PBE predicts that HfTi3O8 in P2/m (-2.4% biaxial strain in the (001) plane) has a strain energy per atom of 12.69 meV atom⁻¹ and a direction-averaged in-plane stress σip (positive for tension) of -7.450 GPa.

rVV10 predicts that zirconium(IV) telluride in P6_3/mmc has an E − E_1T of 115.5 meV atom⁻¹.